When 2H delafossite AuAlO2 is calculated with DFT-r2SCAN, the ΔEf is -1.85 eV/atom.
We ran RPA@r2SCAN on cubic NiAl2 (Fm-3m) and found that its ΔEf is -0.41 eV/atom.
We ran r2SCAN+rVV10 on orthorhombic Zr2Co2Ni (Immm) (remark: doubtful: it includes the strain energy of another functional's geometry) and found that its ΔEf is -0.22 eV/atom.
When orthorhombic Hf2Sc4CuAu (Pmmm) (superlattice with 1/1 periodicity) is calculated with DFT-PBEsol, the ΔEf is -0.25 eV/atom.
We ran DFT (LDA) on C15 NbCo2 (Fd-3m) and found that its ΔEf is -0.25 eV/atom. In the lab, it shows a formation enthalpy of -13.7 kcal/mol, or -0.198 eV/atom (298 K).
When BaCaAg4Ge4 (P4/nmm) (2 + 2 superlattice) is calculated with DFT-PBEsol, the ΔEf is -0.35 eV/atom.
When tetragonal Ba4ZnCd (P4/nmm) (superlattice with 2/2 periodicity) is calculated with DFT-HSE06 (remark: doubtful: it includes the strain energy of another functional's geometry), the ΔEf is -0.18 eV/atom.
We ran LAK on rhombohedral CrO2 (R3m) (remark: doubtful: it includes the strain energy of another functional's geometry) and found that its ΔEf is -1.62 eV/atom. Experiment gives CrO2 (P42/mnm) a formation enthalpy of -596.6 kJ/mol, or -2.061 eV/atom (298 K).
When orthorhombic Ir2Rh4Al3Ga3 (Pmmm) (superlattice with 1/1 periodicity) is calculated with r2SCAN-L (remark: doubtful: it includes the strain energy of another functional's geometry), the ΔEf is -0.80 eV/atom.
When tetragonal Pd2AlGa (P4/mmm) (superlattice with 1/1 periodicity) is calculated with PET-OMat-S (machine-learned potential), the ΔEf is -0.71 eV/atom.
We ran vdW-DF on tetragonal ZrRu2SiGe (P4/mmm) (superlattice with 1/1 periodicity) (remark: doubtful: it includes the strain energy of another functional's geometry) and found that its ΔEf is -0.43 eV/atom.
We ran optB88-vdW on orthorhombic CrV2C (Cmcm) (remark: doubtful: it includes the strain energy of another functional's geometry) and found that its ΔEf is -0.22 eV/atom.
We ran DFT-r2SCAN on tetragonal BaLa2O2 (I4/mmm) and found that its ΔEf is -2.46 eV/atom.
We ran DFT-r2SCAN on CsTmO2 (R-3m) and found that its ΔEf is -2.72 eV/atom.
We ran MACE-MPA-0 (machine-learned potential) on tetragonal AgCuAuI4 (I-4) and found that its ΔEf is -0.28 eV/atom.
When BaCuBi (P63/mmc) is calculated with rev-vdW-DF2 (remark: doubtful: it includes the strain energy of another functional's geometry), the ΔEf is -0.59 eV/atom.
When tetragonal CrCoAl (I4mm) is calculated with MACE-MPA-0 (machine-learned potential) (remark: doubtful: it relaxed to a cell whose proportions differ from the given one's by over 8%), the ΔEf is -0.18 eV/atom.
We ran DFT-r2SCAN on tetragonal LaVN2 (P4/mmm) and found that its ΔEf is -1.34 eV/atom.
We ran DFT-PBEsol on orthorhombic TaNiPt (Amm2) (superlattice with 1/1 periodicity) and found that its ΔEf is -0.52 eV/atom.
We ran OFR2 on Rh2AlIn (Fm-3m) (1 + 1 superlattice) and found that its ΔEf is -0.68 eV/atom.
When hexagonal Fe4PtNi (P6/mmm) is calculated with DFT-PBEsol, the ΔEf is 0.04 eV/atom.
When V2Ni3Pd3 (Pmmn) (2 + 2 superlattice) is calculated with DFT-r2SCAN, the ΔEf is -0.21 eV/atom.
When rhombohedral Al2B2N3Sb (R3m) is calculated with r2SCAN+rVV10, the ΔEf is -0.62 eV/atom.
We ran optB88-vdW on orthorhombic Ba2Ca2Mg3Cd (Cmm2) (superlattice with 2/2 periodicity) (remark: doubtful: it includes the strain energy of another functional's geometry) and found that its ΔEf is -0.15 eV/atom.
We ran r2SCAN+rVV10 on monoclinic Ge4SSe3 (Pm) and found that its ΔEf is -0.23 eV/atom.
When triclinic Li2AgAuP4 (P1) (superlattice with 2/2 periodicity) is calculated with N12 (remark: doubtful: it includes the strain energy of another functional's geometry), the ΔEf is -0.22 eV/atom.
We ran DFT-r2SCAN on rhombohedral Ca4CdSnPb (R-3m) (superlattice with 2/2 periodicity) and found that its ΔEf is -0.64 eV/atom.
When Mo2RhCo (P4/mmm) is calculated with r2SCAN+rVV10, the ΔEf is 0.00 eV/atom.
When monoclinic Pb3SnSe2Te2 (Cm) is calculated with WC (remark: doubtful: it includes the strain energy of another functional's geometry), the ΔEf is -0.41 eV/atom.
We ran DFT-r2SCAN on KGdSeS (P2/m) (remark: doubtful: it includes the strain energy of another functional's geometry) and found that its ΔEf is -2.07 eV/atom.
We ran DFT-r2SCAN on tetragonal Pd4AgAuSn2 (P4/nmm) (superlattice with 2/2 periodicity) and found that its ΔEf is -0.37 eV/atom.
We ran DFT-r2SCAN on hexagonal Al2SbAs (P-6m2) (superlattice with 3/3 periodicity) and found that its ΔEf is -0.11 eV/atom.